Simulation summary

At the AM05 level, Ta4Re intermetallic in R-3m, rhombohedral shows a minimum optical phonon frequency ω_min at the Γ point (imaginary modes negative) of 142.7 cm⁻¹.
According to WC, CuAu-ordered CuInS2 in P-4m2 (+1% biaxial strain in the (001) plane) has a minimum optical phonon frequency ω_min at the Γ point (imaginary modes negative) of 63.60 cm⁻¹.
According to GGA-PBEsol, Pt5Cd intermetallic in P4/mmm, tetragonal has a minimum optical phonon frequency ω_min at the Γ point (imaginary modes negative) of 46.97 cm⁻¹.
At the PET-MAD-S 1.6+D3(BJ) (machine-learned potential) level, Hg2AsI2 in P-1, triclinic (external pressure of 4 GPa) shows a minimum optical phonon frequency ω_min at the Γ point (imaginary modes negative) of 30.58 cm⁻¹.
At the GGA-PBEsol level, SrCaAg2Cu2Si4 in C222, orthorhombic shows a minimum optical phonon frequency ω_min at the Γ point (imaginary modes negative) of 76.98 cm⁻¹.
At the HSE level, the sodium lutetium bromide Na3LuBr6 in R3, rhombohedral shows a minimum optical phonon frequency ω_min at the Γ point (imaginary modes negative) of 46.87 cm⁻¹.
According to SevenNet-l3i5 (machine-learned potential), Mg3Ir2RhIn3 intermetallic in P-62m, hexagonal has a minimum optical phonon frequency ω_min at the Γ point (imaginary modes negative) of 57.64 cm⁻¹.
According to r2SCAN+D3(BJ), the francium potassium bromide FrKBr2 in R-3m, rhombohedral has a minimum optical phonon frequency ω_min at the Γ point (imaginary modes negative) of 54.14 cm⁻¹, an orientationally averaged electronic relative permittivity ε_r,∞ of 2.564, a zero-frequency electronic refractive index (directional average) of 1.601 and a birefringence Δn (n_e − n_o) of 0.014.
According to PET-MAD-S 1.6 (machine-learned potential), the titanium tin sulfide TiSnS4 in P2221, orthorhombic has a minimum optical phonon frequency ω_min at the Γ point (imaginary modes negative) of 55.18 cm⁻¹, a direction-averaged lattice contribution to the thermal conductivity at 300 K of 1.735 W/m-K and a direction-averaged lattice contribution to the thermal conductivity at 300 K with every element isotopically pure of 1.749 W/m-K.
At the r2SCAN+D3(BJ)-ATM level, calcium peroxide in Pna21, orthorhombic shows a minimum optical phonon frequency ω_min at the Γ point (imaginary modes negative) of 139.0 cm⁻¹, an orientationally averaged electronic relative permittivity ε_r,∞ of 3.219 and a zero-frequency electronic refractive index (directional average) of 1.794. In experiments on CaO2 (tetragonal, I4/mmm), the refractive index is 1.895 (at 589 nm).
According to r2SCAN+D3(BJ), Pt4S3Se5 in P3m1, trigonal has a minimum optical phonon frequency ω_min at the Γ point (imaginary modes negative) of 22.67 cm⁻¹.
According to GGA-PBEsol, PbCd4SeTe4 in I4/mmm (on the lattice of PbSn4SeTe4) has a minimum optical phonon frequency ω_min at the Γ point (imaginary modes negative) of -25.41 cm⁻¹.